Calculated properties

formula, symmetry, method, remark, ΔE_mix vs. Cm Sn2STe and Cm Sn2SSe [meV atom⁻¹]
Sn6S3TeSe2, Cm, HSE06 hybrid DFT, doubtful: the reference from which the result counts may be unsound, 2.849